First-principles data

[r2SCAN+rVV10] freestanding ZrO₂ membrane with (-111) faces and 8 cation layers, derived from the monoclinic P21/c polymorph, bare (remark: not checked against measurements): surface stress along the cell's 6.76 Å edge (positive if tensile) = 3.67 N/m, surface stress perpendicular to the cell's 6.76 Å edge (positive if tensile) = 2.19 N/m, magnitude of the shear surface stress along the cell's 6.76 Å edge = 0.15 N/m
[HSE06 on r2SCAN geometries] a-InGaZnO₄ obtained at a quenching rate of 270 K ps⁻¹, O atom (bonded to 2 Ga and 1 Zn; 2.80 Å from the defect) at an O vacancy holding one H (charge -1; as H on metal; the missing O was bonded to 2 In and 2 Zn; nearest metals Zn at 1.7 Å, Zn at 1.9 Å, In at 2.7 Å, In at 2.7 Å and Ga at 3.2 Å) (remark: such values missed their lab check; a learned potential made the glass; metals trap two of the electrons, and in HSE06 such forms are almost never as stable as charge +1; includes a lasting rearrangement of the glass): quadrupole coupling C_Q of ¹⁷O = 4.85 MHz
[LAK on r2SCAN geometries] amorphous In-Ga oxide (In:Ga = 1:2), O atom (bonded to 2 In and 1 Ga; 3.27 Å from the defect) at an O vacancy (charge 0; the missing O was bonded to 1 In and 2 Ga; nearest metals Ga at 1.6 Å, Ga at 1.8 Å, In at 2.2 Å, Ga at 3.2 Å and Ga at 3.5 Å) (remark: such values missed their lab check; a learned potential made the glass): quadrupole coupling C_Q of ¹⁷O = 3.85 MHz
[r2SCAN+rVV10//rev-vdW-DF2] dissociation of adsorbed RhO(Me-amd) into adsorbed RhO and adsorbed Me-amd on Rh(111), Me-amd: N,N'-dimethylacetamidinate (remark: this method puts whole depositions too far uphill; the slab's lower magnetic state isn't used): reaction energy (each species adsorbed separately) = 0.52 eV
[BEEF-vdW on rev-vdW-DF2 geometries] bare (0001)-oriented α-Al₂O₃ substrate, ordered monolayer of the carboxylic acid C7H6O2 (R-COOH → RCOO* + H*, R = phenyl, H* on a surface anion), 2.56 molecules per nm², 1 per cell (remark: this kind of calculation missed its lab check; such changes were mostly too negative): change in work function on coating (the step in the vacuum level, with no band bending) = -0.28 eV
[r2SCAN+rVV10] HCl on α-cristobalite SiO₂(101) with 2.4 trimethylsiloxy and 2.4 OH groups per nm², coverage 0.61 per nm², intact (remark: distant slab atoms move, so it may depend on the cell's size; one of several forms of this termination): net Bader charge on the adsorbate = -0.01 e, vacuum level shift on adsorption = 0.10 eV
[r2SCAN+rVV10] wurtzite Al0.75Sc0.25N with B on 8.33% of the cation sites, (0001) film at +2% biaxial strain, one quasi-random Al32Sc12B4N48 cell: volume per cation site = 22.46 Å³, c/a ratio = 1.483, mean internal parameter u = 0.3949, mean in-plane stress (positive if tensile) = 5.9 GPa
[RPBE//r2SCAN+rVV10] clean (0001) surface of ruthenium, reaction SiMe3Cl → SiC2H6* + CH3* + Cl* (SiMe3Cl = chlorotrimethylsilane), 1.01 nm² cell (remark: r2SCAN+rVV10 missed its lab check on barriers): activation barrier (from the adsorbed state) = 0.95 eV, transition-state energy (relative to the separated reactants) = 1.29 eV
[r2SCAN meta-GGA] Σ59 (553)[1-10] symmetric tilt grain boundary in fcc Ir (remark: this method missed its lab check): grain boundary energy = 1.549 J/m², excess volume per area = 0.30 Å
[HSE06 hybrid DFT] monoclinic HfO2 in P21/c, interstitial vanadium (V, which isn't a vacancy), in the lowest form on its migration path (remark: a rival form or path lies close; the supercell may bias an open shell's anisotropy; not checked against measurements): lowest principal value of the elastic dipole (positive if it expands the crystal) (charge +2, Fermi level at the valence band top) = -3.9 eV, middle principal value of the elastic dipole (positive if it expands the crystal) (charge +2, Fermi level at the valence band top) = 12.1 eV, highest principal value of the elastic dipole (positive if it expands the crystal) (charge +2, Fermi level at the valence band top) = 19.7 eV
[r2SCAN with HSE06 band edges] cubic BAs, Na_B defect (remark: not converged with the cell's size; may be too deep; such peaks were too low in GaN): emission peak if radiative (electron capture at charge +1) = 1.19 eV
[ωB97M-V/SMD//B3LYP-D4] the second transition state in the aqueous cleavage of the Si-O bond of Si(OH)3-OH by water, 3 further explicit waters, in pure water, associative path; at this point: 2 H transfers: Si-O Wiberg bond order (bond to the leaving group) = 0.63, intrinsic atomic orbital charge on the central Si = 1.87 e, intrinsic atomic orbital charge on the leaving O = -0.89 e